DFT results

Zn4SnSiGe2N8 (No. 1)
functional: PBE+D3(BJ)
mixing enthalpy with respect to Pc Zn2SnGeN4 and Pc Zn2SiGeN4: -1.264 meV per atom